Simulation summary

Within HISS, N on O's site in amorphous InGaZnO4 of low density (5.53 g/cm³) (at an O site originally bonded to Ga at 1.83 Å, Zn at 1.98 Å, In at 2.16 Å, Zn at 2.49 Å) (remark: a learned potential made the glass; not checked against measurements, and a related check on crystals missed; a single hole may be bound too weakly; one site in one model) is found to have an effective correlation energy U_eff of 1.20 eV.

Within TASK, an interstitial C atom close to the interface between SiO2 and 4H-SiC(1-100) (3.9 Å into the 4H-SiC from interface 1, bonded to 1 C + 2 Si at charge +2, bonded to 1 C + 3 Si at charge -2) (remark: one site in one model; the same calculation in HSE06 missed its lab check) is found to have a U_eff (q = +1) of 0.58 eV, a U_eff (q = 0) of 0.88 eV and a U_eff (q = -1) of 0.47 eV.